DFT results

r2SCAN+rVV10 run on NaLi2IBr2 (space group Cmc21) finished: mean Bader charge (Na) = 0.87 e, mean Bader charge (Li) = 0.90 e, mean Bader charge (I) = -0.87 e, mean Bader charge (Br) = -0.90 e